Calculated properties

| Compound | Space group | System | Functional | Remark | Surface formation energy [J/m2] |
|---|---|---|---|---|---|
| F4SrZn (001) | I4_1/a | 11.6 Å slab | r²SCAN | - | 0.55 |
| Bi2CaSn2 (10-11) | R-3m | 11.6 Å slab | PET-OMAD-S (machine-learned potential) | - | 0.78 |
| Hf3TiBi2P2 | P3m1 | (11-20) surface, 5.6 Å film | GAM | doubtful: it includes the strain energy of another functional's geometry | 1.26 |
| InAlPSb | R3m | (11-20) surface, 6.3 Å film | HSEsol+SOC | doubtful: it includes the strain energy of another functional's geometry | 0.53 |